Within r2SCAN+rVV10 on rev-vdW-DF2 geometries, an ordered monolayer of the alcohol C4H10O (R-OH → RO* + ½ H2, R = butyl) on bare Co(0001) surface (5.44 molecules per nm², 2 per cell) (remark: not checked against measurements; uncertain by about 0.2 μB) is found to have a coating-induced spin moment change of the ferromagnetic slab of 0.3 μB per molecule.